Simulation summary

At the r2SCAN level, an O atom (bonded to 2 Ga and 1 Zn; 3.34 Å from the defect) at an O vacancy (charge 0; the missing O was bonded to 1 Ga and 3 Zn; nearest metals Zn at 1.7 Å, Ga at 1.8 Å, Zn at 2.2 Å, Zn at 3.3 Å and Zn at 3.5 Å) in InGaZnO4 in a low-density amorphous state at 5.53 g/cm³ (remark: such values missed their lab check; a learned potential made the glass) shows an electric quadrupole coupling constant C_Q of the O-17 nucleus of 5.52 MHz and an electric field gradient asymmetry parameter of 0.14.